Task: estimate the r2SCAN+rVV10 with HSE06 band edges result for the RuSe2(100) (Pa-3)/NiO(100) (Fm-3m) heterojunction.
Answer: valence offset (film less substrate) 0.179 eV and conduction offset (film less substrate) -3.22 eV

Task: estimate the r2SCAN+rVV10 with HSE06 band edges result for the NaTmS2(0001) (R-3m)/MoSe2(0001) (P63/mmc) heterojunction (remark: 4f levels left out).
Answer: valence offset (film less substrate) 0.833 eV and conduction offset (film less substrate) 2.60 eV

Task: estimate the r2SCAN+rVV10 with HSE06 band edges result for Fm-3m LiI(110) on Aea2 Si2CN4(100).
Answer: valence offset (film less substrate) 1.18 eV and conduction offset (film less substrate) 0.374 eV

Q: What does r2SCAN+rVV10 with HSE06 band edges give for the CaMg2Sb2(0001) (P-3m1)/SrTiO3(100) (Pm-3m) heterojunction?
A: The valence offset (film less substrate) is 3.37 eV and the conduction offset (film less substrate) is 1.21 eV.

Q: What does r2SCAN+rVV10 with HSE06 band edges give for Cmcm La3TaO7(100) on Fm-3m CaO(100)?
A: The valence offset (film less substrate) is 0.0660 eV and the conduction offset (film less substrate) is -0.318 eV.

Q: What does r2SCAN+rVV10 with HSE06 band edges give for Fm-3m Ar(100) on R-3 CaPtF6(10-11)?
A: The valence offset (film less substrate) is -2.53 eV and the conduction offset (film less substrate) is 3.24 eV.

Q: What does r2SCAN+rVV10 with HSE06 band edges give for the AgAlTe2(110) (I-42d)/CrSi2(10-10) (P6222) heterojunction?
A: The valence offset (film less substrate) is -0.632 eV and the conduction offset (film less substrate) is -0.0503 eV.

Q: What does r2SCAN+rVV10 with HSE06 band edges give for the GaP(110) (F-43m)/FeSi(110) (P213) heterojunction?
A: The valence offset (film less substrate) is -0.113 eV and the conduction offset (film less substrate) is 0.644 eV.

Task: estimate the r2SCAN+rVV10 with HSE06 band edges result for Fm-3m BaTe(100) on Amm2 BaTiO3(100).
Answer: valence offset (film less substrate) 2.65 eV and conduction offset (film less substrate) 1.18 eV

Task: estimate the r2SCAN+rVV10 with HSE06 band edges result for the CdCN2(01-12) (R-3m)/Si(100) (Fd-3m) heterojunction.
Answer: valence offset (film less substrate) -1.73 eV and conduction offset (film less substrate) 0.752 eV

Task: estimate the r2SCAN+rVV10 with HSE06 band edges result for P63mc ZnS(0001)A [4H polytype] on R-3m Sb2Te3(0001).
Answer: valence offset (film less substrate) -1.89 eV and conduction offset (film less substrate) 1.34 eV

Task: estimate the r2SCAN+rVV10 with HSE06 band edges result for the SiC(110) (F-43m)/AlP(110) (F-43m) heterojunction.
Answer: valence offset (film less substrate) -0.311 eV and conduction offset (film less substrate) -0.352 eV

Q: What does r2SCAN+rVV10 with HSE06 band edges give for the ZnPdF6(01-12) (R-3)/LaAlO3(0001) (R-3c) heterojunction?
A: The valence offset (film less substrate) is -1.39 eV and the conduction offset (film less substrate) is -2.74 eV.

Q: What does r2SCAN+rVV10 with HSE06 band edges give for F-43m ZnSe(100) on C2/c Ba2ZnO3(001)?
A: The valence offset (film less substrate) is 1.18 eV and the conduction offset (film less substrate) is -0.944 eV.

Task: estimate the r2SCAN+rVV10 with HSE06 band edges result for the AlInAs2(100) (P-4m2) [zincblende (110)]/InGa3N4(010) (Cm) [wurtzite (11-20)] heterojunction.
Answer: valence offset (film less substrate) 1.04 eV and conduction offset (film less substrate) 0.253 eV

Q: What does r2SCAN+rVV10 with HSE06 band edges give for Fm-3m Cs2SnCl6(110) on Fm-3m PbSe(110)?
A: The valence offset (film less substrate) is -3.65 eV and the conduction offset (film less substrate) is -0.0412 eV.

Q: What does r2SCAN+rVV10 with HSE06 band edges give for the NdRhO3(100) (Pnma)/Ta3N5(001) (Cmcm) heterojunction (remark: 4f levels left out)?
A: The valence offset (film less substrate) is -0.529 eV and the conduction offset (film less substrate) is -0.502 eV.

Q: What does r2SCAN+rVV10 with HSE06 band edges give for the GdGaO3(100) (Pnma)/NaAlF4(010) (Cmcm) heterojunction (remark: 4f levels left out)?
A: The valence offset (film less substrate) is 2.72 eV and the conduction offset (film less substrate) is -0.754 eV.

Q: What does r2SCAN+rVV10 with HSE06 band edges give for R3m GeTe(11-20) on P63/mmc WSe2(0001)?
A: The valence offset (film less substrate) is 0.386 eV and the conduction offset (film less substrate) is -0.325 eV.

Task: estimate the r2SCAN+rVV10 with HSE06 band edges result for the GeTe(11-20) (R3m)/Ba2ZrO4(110) (I4/mmm) heterojunction, coincidence cell 2.
Answer: valence offset (film less substrate) 2.93 eV and conduction offset (film less substrate) -0.978 eV

Task: estimate the r2SCAN+rVV10 with HSE06 band edges result for the InGaN2(010) (Pmc21) [wurtzite (10-10)]/MgGeN2(010) (Pna21) heterojunction.
Answer: valence offset (film less substrate) 0.0586 eV and conduction offset (film less substrate) -2.51 eV

Q: What does r2SCAN+rVV10 with HSE06 band edges give for Fd-3m ZnAl2O4(100) on Pm-3m PbTiO3(100)?
A: The valence offset (film less substrate) is -1.63 eV and the conduction offset (film less substrate) is 1.70 eV.

Task: estimate the r2SCAN+rVV10 with HSE06 band edges result for the ZnS(110) (F-43m)/Te(10-10) (P3121) heterojunction.
Answer: valence offset (film less substrate) -1.62 eV and conduction offset (film less substrate) 1.37 eV

Task: estimate the r2SCAN+rVV10 with HSE06 band edges result for F-43m GaAs(110) on R-3m B(11-20).
Answer: valence offset (film less substrate) -0.862 eV and conduction offset (film less substrate) -1.61 eV

Task: estimate the r2SCAN+rVV10 with HSE06 band edges result for the Y2SiO5(20-1) (C2/c)/Tm2O2S(0001) (P-3m1) heterojunction (remark: 4f levels left out).
Answer: valence offset (film less substrate) -1.94 eV and conduction offset (film less substrate) 0.484 eV

Task: estimate the r2SCAN+rVV10 with HSE06 band edges result for the AgScSe2(10-10) (P-3m1)/Al6Ge5(11-20) (R-3c) heterojunction.
Answer: valence offset (film less substrate) -0.575 eV and conduction offset (film less substrate) -0.0314 eV

Task: estimate the r2SCAN+rVV10 with HSE06 band edges result for the Ba2ZrO4(001) (I4/mmm)/Mg2NF(001) (I41/amd) heterojunction, coincidence cell 2.
Answer: valence offset (film less substrate) -1.90 eV and conduction offset (film less substrate) -0.965 eV

Q: What does r2SCAN+rVV10 with HSE06 band edges give for the MgTi2O5(110) (Cmcm)/In2O3(100) (Ia-3) heterojunction?
A: The valence offset (film less substrate) is -0.438 eV and the conduction offset (film less substrate) is 1.41 eV.

Task: estimate the r2SCAN+rVV10 with HSE06 band edges result for the InGaSb2(001) (P-4m2) [zincblende (100)]/CaCd2Sb2(10-11) (P-3m1) heterojunction.
Answer: valence offset (film less substrate) 0.0298 eV and conduction offset (film less substrate) -0.437 eV

Q: What does r2SCAN+rVV10 with HSE06 band edges give for P63/mmc LiNbO2(0001) on P4/nmm AgLaOS(001)?
A: The valence offset (film less substrate) is 2.11 eV and the conduction offset (film less substrate) is 2.08 eV.

Q: What does r2SCAN+rVV10 with HSE06 band edges give for the MnF2(110) (P42/mnm)/Si(110) (Fd-3m) heterojunction, coincidence cell 3?
A: The valence offset (film less substrate) is -2.48 eV and the conduction offset (film less substrate) is 1.22 eV.

Task: estimate the r2SCAN+rVV10 with HSE06 band edges result for the Li2CN2(101) (I4/mmm)/LaOF(101) (P4/nmm) heterojunction.
Answer: valence offset (film less substrate) 1.31 eV and conduction offset (film less substrate) -0.166 eV